Calculated properties

crystal, space group, method, electron occupation of the 5d subshell per lanthanum atom, La 5d-band center vs. EF (occupied states) [eV], electron occupation of the 4f subshell per lanthanum atom, La 4f-band center vs. EF (occupied states) [eV], electron occupation of the 5d subshell per gold atom, Au 5d-band center vs. EF (occupied states) [eV]
LaAu9Zn3, "C2/m, No. 12", DFT-r2SCAN, 2.3, -3.36, 0.2, -2.64, 9.7, -4.67